Computed values

Ni<sub>3</sub>ZrB in #221 by GAM => atomic volume 12.0 Å³ per atom
Mo<sub>3</sub>Ta<sub>5</sub> in #25 by PBEsol => bulk modulus B 233 GPa
Pd<sub>2</sub>BaSi in #166 by r2SCAN => phonon-limited in-plane resistivity ρ<sub>ab</sub> at room temperature 12.60 uOhm cm, ρ<sub>c</sub> (phonon-limited, 300 K) 175.5 uOhm cm, electron-phonon coupling strength λ 0.514, electron mean free path at room temperature 6.349 nm
PdPtLa<sub>2</sub>P<sub>2</sub> in #187, +2% (0001) biaxial strain by PET-OMat-S (machine-learned potential) (remark: without LO-TO splitting) => ω<sub>max</sub>(Γ) 236 cm-1
MgScNO in P4/mmm, -1.2% uniaxial strain along [001] by HSE06 => theoretical energy gap 1.99 eV
SrYAu2Ga2 in P-3m1 by MACE-MPA-0 (machine-learned potential) => ΔH<sub>f</sub> -0.75 eV per atom
InBa<sub>3</sub>O in #221 by WC => density of states within about 0.2 eV of the Fermi energy 0.924 states/eV per atom
CuPd<sub>2</sub>V in #123 by PBEsol => Debye temperature from elastic wave velocities 391.8 K
ZnSeF in #5, +2.4% (001) biaxial strain by r2SCAN => elastic strain energy 4.272 meV per atom, mean biaxial stress (tension positive) 1.313 GPa
AlB<sub>2</sub>N<sub>3</sub> in #44, -1.5% strain applied along the [010] axis by r2SCAN => atomic volume 7.2 Å³ per atom
SnSrS<sub>3</sub> in #167 by PBEsol+D3 => ΔH<sub>f</sub> -1.22 eV per atom
AuCuF6 in R-3 by PET-MAD-S 1.6 (machine-learned potential) => lowest optical-branch frequency at the BZ center (negative for an imaginary mode) 90.75 cm-1